First-principles data

At the r2SCAN+D4 level, bismoclite (BiOCl) shows a total magnetic moment per atom of 0.00 Bohr magnetons per atom. According to PBE, B2 YAu has a total magnetic moment per atom of 0.00 Bohr magnetons per atom. According to rev-vdW-DF2, K2CuScCl6 (space group R3) has a total magnetic moment per atom of 0.00 Bohr magnetons per atom. At the r²SCAN level, SrBe2N2 (space group P-3m1) shows a total magnetic moment per atom of 0.00 Bohr magnetons per atom. According to PBE0, Tl2TiF6 (space group P-3m1) has a total magnetic moment per atom of 0.00 Bohr magnetons per atom. According to r²SCAN, LiZnAlF6 (space group P-31c) has a total magnetic moment per atom of 0.00 Bohr magnetons per atom. At the PBE level, L21 CuAuZn2 shows a total magnetic moment per atom of 0.00 Bohr magnetons per atom. At the optB86b-vdW level, ZrSe4I (space group Cmc21) shows a total magnetic moment per atom of 0.00 Bohr magnetons per atom. At the r²SCAN level, LaNiIn4 (space group Cmcm) shows a total magnetic moment per atom of 0.00 Bohr magnetons per atom. At the r2SCAN+rVV10 level, AgPb4O4Cl (space group P4/n) shows a total magnetic moment per atom of 0.00 Bohr magnetons per atom. According to r²SCAN, BaIr2 (space group Fd-3m) has a total magnetic moment per atom of 0.18 Bohr magnetons per atom. According to r²SCAN, Hf2CoGa8 (space group P4/mmm) has a total magnetic moment per atom of 0.00 Bohr magnetons per atom. At the r²SCAN level, Ti3Nb2Ge3 (space group P21/m) shows a total magnetic moment per atom of 0.00 Bohr magnetons per atom. According to r²SCAN, La3Ta2N6 (space group C2/m) has a total magnetic moment per atom of 0.00 Bohr magnetons per atom. At the r²SCAN level, Rb4Zr6SbTe11 (space group Pm) shows a total magnetic moment per atom of 0.00 Bohr magnetons per atom. At the r2SCAN+D4 level, HgZnPo2O6 (space group R3) shows a total magnetic moment per atom of 0.00 Bohr magnetons per atom.